First-principles data

r2SCAN+rVV10 run on a-Si₃N₄ slab terminated by NH₂ (4.3 nm⁻²) and NH (4.3 nm⁻²), reaction N-H* + MoO2Cl2 → N-MoO2Cl* + HCl at a full inhibitor layer of benzenethiol (bound by PhSH + NH2* → C6H5S* + NH3; 3.4 per nm²), less one molecule per cell,, 1.16 nm² supercell (remark: one patch of a glass that a learned potential made; the slab has a lower form) finished: Bader atomic charge of the N atom taking part in the reaction, at the transition state = -1.67 e, Bader atomic charge of the H atom taking part in the reaction, at the transition state = 0.46 e, Bader atomic charge of the Mo atom taking part in the reaction, at the transition state = 2.50 e, Bader atomic charge of the Cl atom taking part in the reaction, at the transition state = -0.65 e